Calculations on gaseous InI (name: indium monoiodide) with ωB97M-V//ωB97X-D3(BJ) (remark: not checked against measurements; probably a little low, as the bonds to iodine come out too short) yield a VEA of 0.51 eV and a negative-ion vertical detachment energy of 0.69 eV. Calculations on gaseous CuFCl (name: chlorofluorocopper) with CCSD(T)//ωB97X-D3(BJ) (remark: not checked against measurements) yield a VEA of 3.92 eV, an adiabatic electron affinity (EA_a) of 3.93 eV and a negative-ion vertical detachment energy of 4.11 eV. Calculations on gaseous CoMe2 (name: dimethylcobalt) with CCSD(T)//ωB97X-D3(BJ) (remark: not checked against measurements; spin-contaminated) yield a VEA of 1.04 eV. Calculations on gaseous Co(CO)4 (name: tetracarbonylcobalt) with ωB97M-V//ωB97X-D3(BJ) (remark: not checked against measurements; the double hybrid and the other functionals disagree) yield a VEA of 1.66 eV, an adiabatic electron affinity (EA_a) of 2.27 eV and a negative-ion vertical detachment energy of 2.92 eV. With B2GP-PLYP-D3(BJ)//ωB97X-D3(BJ), we obtain for gaseous MnI(CO) (name: carbonyliodomanganese) (remark: not checked against measurements; spin-contaminated; not a one-electron transition, so may not be a spectrum's first strong band; probably a little low, as the bonds to iodine come out too short) a VEA of 1.08 eV. Calculations on gaseous GeH2I (name: iodogermyl radical) with CCSD(T)//ωB97X-D3(BJ) (remark: not checked against measurements; probably a little low, as the bonds to iodine come out too short) yield a VEA of 1.72 eV and a negative-ion vertical detachment energy of 3.05 eV. Calculations on gaseous Zr(MeCp) (name: (methylcyclopentadienyl)zirconium) with ωB97M-V//ωB97X-D3(BJ) (remark: not checked against measurements; a ground state's spin is unsure; spin-contaminated) yield a VEA of 0.60 eV and an adiabatic electron affinity (EA_a) of 0.65 eV. With r2SCAN-D4//ωB97X-D3(BJ), we obtain for gaseous MoCl4I (name: tetrachloroiodomolybdenum) (remark: not checked against measurements; probably a little low, as the bonds to iodine come out too short) a VEA of 3.44 eV and a negative-ion vertical detachment energy of 3.85 eV.